Simulation summary

When the reaction 1/2 Cl2(g) → Cl(surface) on Si(111):Cl with one Cl on every top-layer Si atom, plus 10.4 adsorbed Cl per nm² (1.15 nm² surface cell) is calculated with rev-vdW-DF2//r2SCAN+rVV10 (remark: r2SCAN+rVV10 missed its lab check on metals; a rebuilt layer, which a real surface needn't reach), the integral reaction energy at this coverage, averaged from zero coverage is -1.37 eV and the avg. reaction energy, initial coverage 6.9 nm⁻², final coverage as stated is -1.81 eV. When the gas-phase dissociative ionization e⁻ + AlH(NH3) → Al(NH3)⁺ + H + 2 e⁻ is calculated with ωB97M-V//ωB97X-D3(BJ) (remark: not checked against measurements), the thermochemical threshold at 0 K is 7.86 eV. When the CoCl2···N2H4 precursor complex on the gas-phase protolysis pathway to Co(NH2NH)Cl + HCl (multiplicity = 4) is calculated with PBE0-D3(BJ)//ωB97X-D3(BJ) (remark: not checked against measurements), the enthalpy relative to the separated reactants at 298 K is -124.6 kJ mol⁻¹. When the second transition state in the aqueous cleavage of the Si-Si bond of SiF3-SiH3 (a cluster model of silicon) by HF2⁻ (3 further explicit waters, etchant at 1 mol/L, associative path; at this point: Si-F forms and H transfer) is calculated with ωB97M-V/SMD//B3LYP-D4, the Si-Si Wiberg bond order (bond to the leaving group) is 0.87, the charge of the central Si in Knizia's intrinsic atomic orbital scheme is 1.68 e, the partial charge on the leaving silicon from intrinsic atomic orbital analysis is 0.26 e and the Wiberg index for the partially formed Si-F bond is 0.15. We ran r2SCAN meta-GGA on an O atom (bonded to 1 In, 1 Ga and 1 Zn; 3.48 Å from the defect) at interstitial H (charge +1; as a hydroxyl; nearest metals Zn at 2.5 Å, In at 2.7 Å, In at 2.8 Å, In at 3.2 Å and In at 3.2 Å) in amorphous In-Ga-Zn oxide (In:Ga:Zn = 2:1:1) (remark: not checked against measurements; a learned potential made the glass; without the cell's charged background, about 0.2 eV higher per unit of positive charge; with the core hole its sign may differ) and found that its initial-state O 1s core-level shift (CLS) from the mean O binding energy in the defect-free film is -0.12 eV and its ΔEB(O 1s, initial state) with respect to the same site in the defect-free cell is 0.21 eV. When an N atom (in C10H24N3W; bonded to 2 C and W) of reacted W(NtBu)2(NMe2)2 (split into C10H24N3W (on Ru) and C2H6N (on Ru)) on bare Ru(0001) (coverage 0.63 per nm²) is calculated with RPBE ΔSCF on r2SCAN+rVV10 geometries (remark: its lab check passed, but had no case like this; other products may be lower), the EB(N 1s) (EF = 0, calibrated to one experimental line) is 398.20 eV. When the second saddle point along the reaction path for Si–N bond rupture by H3PO4 in water-solvated Si(NH2)3-NHBH2 (cluster model for SiBN) (3 further explicit waters, etchant at 1 mol/L, associative path; at this point: H transfer) is calculated with B3LYP-D4/C-PCM, the r(Si–N_leaving) is 1.924 Å and the abs(ν_imag) is 874 cm-1. We ran r2SCAN meta-GGA on an O atom (bonded to 1 Ga and 3 Zn; 3.42 Å from the defect) at an O vacancy (charge +2; the missing O was bonded to 2 In and 1 Ga; nearest metals In at 2.5 Å, In at 2.6 Å, Ga at 2.6 Å, Ga at 3.2 Å and Zn at 3.2 Å) in amorphous InGaZnO4 (cooled at 3 K/ps) (remark: not checked against measurements; a learned potential made the glass; without the cell's charged background, about 0.2 eV higher per unit of positive charge; with the core hole its sign may differ) and found that its initial-state O 1s core-level shift (CLS) from the mean O binding energy in the defect-free film is 0.30 eV and its ΔEB(O 1s, initial state) with respect to the same site in the defect-free cell is 0.17 eV.